{"compound": "Mo(acac)3 adsorbed on Mo(110) precovered with 3.4 C2H5 per nm²", "system": "1.75 nm² cell, acac: acetylacetonate", "method": "rev-vdW-DF2", "net Bader charge of the adsorbate [e]": -3.08, "work function change upon adsorption, ΔΦ [eV]": -0.07, "upper end of the adsorbate's harmonic vibrational spectrum [cm-1]": 3136}
{"compound": "adsorbed OOH on Ir(111) with preadsorbed O at 9.7 atoms/nm²", "system": "1.03 nm² cell", "method": "rev-vdW-DF2", "remark": "the layer rearranges into a higher form than its reference, and a lower one may exist; the search may have missed a lower arrangement of the layer", "net Bader charge of the adsorbate [e]": -0.32, "work function change upon adsorption, ΔΦ [eV]": -0.04, "upper end of the adsorbate's harmonic vibrational spectrum [cm-1]": 3513}